Calculated properties

Task: estimate the LAK result for MoWN in #109.
Answer: mean density of states in a window of roughly ±0.2 eV centred on E$_{F}$ 0.563 states/eV per atom